Computed values

At the transition-state theory on rev-vdW-DF2//r2SCAN+rVV10 level, the reaction [CH3O]* + Ru(EtCp)2 → EtCp* + [CH3O]Ru(EtCp)* (Ru(EtCp)2 = bis(ethylcyclopentadienyl)ruthenium) at a full inhibitor layer of trimethoxy(phenyl)silane (bound by SiPh(OMe)3 → SiC8H11O2* + CH3O*; 1.1 per nm²), less one molecule per cell, on clean TiN(100) (cell footprint 1.78 nm², gas pressure set to 10 Pa) (remark: not checked against measurements; an unconfirmed saddle; its electronic state is in doubt; the product can fall back, so it assumes a further step that takes 1 s; the separated products may be too high; with estimated vibrations) shows a common logarithm of the net per-site reaction rate in s⁻¹ at 150 °C, competition from other reactions ignored of -21.5, a common logarithm of the net per-site reaction rate in s⁻¹ at 250 °C, competition from other reactions ignored of -20.0 and a common logarithm of the net per-site reaction rate in s⁻¹ at 350 °C, competition from other reactions ignored of -19.1.